Calculated properties

| crystal | space group | system | theory | result |
|---|---|---|---|---|
| Cd4SeS2Te | No. 8 | - | Stillinger-Weber (force field) | bulk modulus 54 GPa |
| PdAl | No. 221 | on the lattice of PdCu | r²SCAN+rVV10 | theoretical band gap 0.0 eV |